crystal & system & method & remark & quadrupole coupling C_Q of ¹⁷O [MHz] \\
\hline
amorphous indium gallium zinc oxide with an atomic ratio of In:Ga:Zn = 2:2:1 & O atom (bonded to 2 In and 1 Ga; 3.47 Å from the defect) at interstitial H (charge -1; as H on metal; nearest metals In at 1.7 Å, In at 3.1 Å, In at 3.2 Å, Ga at 3.4 Å and Ga at 3.5 Å) & LAK on r²SCAN geometries & such values missed their lab check; a learned potential made the glass; usually not the lowest form at this charge; includes a lasting rearrangement of the glass & 4.76 \\